{"formula": "InMe3 adsorbed on bare Ge(111), with adatoms and rest atoms (2×2)", "case": "coverage 0.60 per nm², intact", "xc": "rev-vdW-DF2//r2SCAN+rVV10", "remark": "the same calculation in r2SCAN+rVV10 missed its lab check; at best metastable, as a reacted form is lower in r2SCAN+rVV10", "ΔE_ads (negative means binding) [eV]": -0.76}
{"formula": "Ru(acac)3 adsorbed on Ru(10-15) precovered with 5.9 CO per nm²", "case": "1.69 nm² cell, acac: acetylacetonate", "xc": "optB88-vdW//rev-vdW-DF2", "remark": "the same calculation in rev-vdW-DF2 missed its lab check on clean surfaces", "binding energy to the surface (negative if bound) [eV]": -4.06, "change in E_ads with respect to the pristine surface (positive = less strongly bound) [eV]": 1.56}
{"formula": "SiMe3Cl adsorbed on AlN(0001), with three F for every four top Al atoms", "case": "1.00 intact molecules per nm²", "xc": "RPBE-D3//r2SCAN+rVV10", "remark": "not checked against measurements; the slab has an unscreened polarization field; at best metastable, as a reacted form is lower in r2SCAN+rVV10; a bond of the surface opens", "ΔE_ads (negative means binding) [eV]": -1.52}
{"formula": "O2 adsorbed on bare 4H-SiC(11-20)", "case": "coverage 0.93 per nm², intact", "xc": "r2SCAN+rVV10", "remark": "this method missed its lab check", "ΔE_ads (negative means binding) [eV]": -2.67}
{"formula": "adsorbed MoI₄ on the silicon-terminated (110) surface of Mo₃Si already bearing 3.7 N(CH₃)₂ per square nanometer", "case": "lateral cell area: 1.35 nm²", "xc": "optB88-vdW//rev-vdW-DF2", "remark": "the same calculation in rev-vdW-DF2 missed its lab check on clean surfaces; the layer rearranges into a higher form than its reference, and a lower one may exist; the search may have missed a lower arrangement of the layer", "binding energy to the surface (negative if bound) [eV]": -1.59}
{"formula": "NiCl₂ on the Al-terminated (100) surface of NiAl", "xc": "RPBE//rev-vdW-DF2", "remark": "the same calculation in rev-vdW-DF2 missed its lab check", "binding energy to the surface (negative if bound) [eV]": -4.45, "ΔEf (vs. Ni(s), HCl(g), H₂(g)) [eV]": -3.49}
{"formula": "CF on the hydroxylated (001) facet of anatase-phase TiO₂ carrying 4.7 terminal OH groups per nm²", "case": "0.78 intact molecules per nm²", "xc": "rev-vdW-DF2//r2SCAN+rVV10", "remark": "not checked against measurements; a self-trapped state could be lower; the gap nearly closes, so it's sensitive to the cell and method; the real surface's reconstruction is left out; at best metastable, as a reacted form is lower in r2SCAN+rVV10; a bond of the surface opens", "ΔE_ads (negative means binding) [eV]": -3.26}
{"formula": "AlI3 adsorbed on Al/Co-terminated CoAl(110) precovered with 14.3 Al per nm²", "case": "0.91 nm² cell", "xc": "RPBE//rev-vdW-DF2", "remark": "the same calculation in rev-vdW-DF2 missed its lab check on clean surfaces", "binding energy to the surface (negative if bound) [eV]": -1.88}